Computed values

Q: What does r2SCAN give for the Ge_Zr–N_O pair in m-zirconium dioxide (charge -1, on the O site with 4 Zr at 2.15 to 2.27 Å, atom: Zr with 6 O at 2.06 to 2.28 Å and 1 N at 2.26 Å, 2.3 Å from the defect)?
A: The Bader charge of Zr (ground state) is 2.63 e and the change in the Bader charge of Zr (from the perfect crystal) is -0.04 e.